DFT results

| crystal | space group | system | experimental value | functional | result |
|---|---|---|---|---|---|
| Mg2CdHgZnTe5 | No. 8 | - | - | optB88-vdW | mean electron effective mass 0.10 m_e |
| Sn3S2Se | No. 71 | - | - | PET-MAD-S 1.6 (machine-learned potential) | formation energy -0.42 eV/atom |
| GeS2 | I-42d | at 2 GPa | GeS2 (phase not stated) at ambient pressure: band gap = 3.4 eV | evGW@r²SCAN | calculated band gap 4.33 eV |
| WCr2 | Fmmm | - | - | revTPSS | density of states within about 0.4 eV of the Fermi level 0.703 states/eV per atom |